## BaY₂O₄ (barium yttrium oxide) in Fd3̄m, +2.25% biaxial (110) strain at constant perpendicular cell length
r²SCAN results
calculated Eg^dir: 4.122 eV

## CoNiAs in P6̄2m
AM05 results
D(E) averaged from about 0.4 eV below to about 0.4 eV above EF: 0.854 states/eV per atom

## Li2MgHgF6 in R3, +3% uniaxial strain along [0001], other dimensions held
r²SCAN results
elastic strain energy: 2.317 meV per atom
longitudinal stress in uniaxial tension (+) or compression (−): 2.152 GPa

## KNa2ZnH5 in Immm, -0.5% biaxial strain in the (001) plane
r²SCAN results
calculated energy band gap: 1.31 eV